Computed values

Formula, System, Method, Remark, Result
α-cristobalite SiO₂(101) surface with 4.9 single silanol groups/nm², "reaction O-Si(SiCl3)Cl2* + H2O → O-SiCl2(OH)* + SiHCl3 (co-reactant's ligand exchange; following O-H* + Si2Cl6 → O-Si(SiCl3)Cl2* + HCl; the grafted Si is bonded to one O of the surface; SiCl3 = trichlorosilyl), 1.63 nm² cell", r2SCAN+rVV10, other bonds change too, "E_HOMO − E_vac of the slab after the reaction step with any gaseous product removed -7.74 eV; lowest unoccupied eigenvalue of the final-state slab (E_vac = 0, any gas-phase product removed) -1.18 eV; change in slab dipole per cell along the outward normal from before to after the step, once any volatile product has left 0.43 e Å"
hydrogen-passivated Si(100)-2×1 surface with one H bonded to each dimer Si atom, "reaction Si-H* + SiH2(NHtBu)2 → Si-NHtBu* + SiH3(NHtBu) (ligand's swap with surface hydrogen), 1.18 nm² cell", r2SCAN+rVV10, "its k-points omit Γ, so the gap may be too wide", vacuum-aligned highest occupied eigenvalue of the initial slab -5.26 eV; vacuum-referenced LUMO level of the slab prior to the reaction -3.56 eV; E_HOMO − E_vac of the slab after the reaction step with any gaseous product removed -4.79 eV
"bare Ge(111), with adatoms and rest atoms (2×2)", "etch step CH2F2(g) → CH2F (on 1 Ge) + F (on 1 Ge) (CH2F2 breaking its C-F bond), 1.66 nm² cell", r2SCAN+rVV10, "its k-points omit Γ, so the gap may be too wide", pre-reaction highest occupied energy level of the slab with respect to vacuum -4.79 eV; E_LUMO − E_vac of the slab before reaction -4.20 eV
"NH₂/NH-terminated a-Si₃N₄ (4.3 NH₂ nm⁻², 4.3 NH nm⁻²)", "etch step (*N)2(*NH)Si(NH2) + HF(g) + HF(g) → (*N)2(*NH)SiF + HF(g) + NH3(g) (HF replacing NH2, with a second HF as the proton's relay), at the Si that starts bonded to N at 1.71, N at 1.71, N at 1.81 and N at 1.85 Å, whose 1.71 Å bond breaks, 1.16 nm² cell", r2SCAN+rVV10, "one patch of a glass that a learned potential made; one site of one small amorphous model; the surface is metastable, as it has a lower form", pre-reaction highest occupied energy level of the slab with respect to vacuum -4.52 eV; E_LUMO − E_vac of the slab before reaction -0.78 eV